Computed values

[PBEsol] monoclinic CrCoSb4 (#10): average distance from the Cr site to its 6 nearest neighbors = 2.642 Å